{"formula": "ordered Cd0.75Hg0.25Te", "sg": "P-43m", "xc": "PET-MAD-S 1.6 (machine-learned potential)", "shear modulus (Hill average) [GPa]": 9.07, "Young's modulus (Hill average) [GPa]": 25.18, "energy of mixing from CdTe and HgTe in the F-43m structure [meV/atom]": 1.209, "Poisson's ratio (Hill average)": 0.389, "longitudinal speed of sound in a polycrystal [km/s]": 2.840, "transverse speed of sound in a polycrystal [km/s]": 1.213}